First-principles data

reduced-density amorphous InGaZnO4 (ρ = 5.24 g cm⁻³), Zn atom (bonded to 4 O at 1.88 to 2.17 Å), defect-free, quenched sample 7 by LAK on r²SCAN geometries (remark: such values missed their lab check; a learned potential made the glass) -> quadrupole coupling C_Q of ⁶⁷Zn -24.5 MHz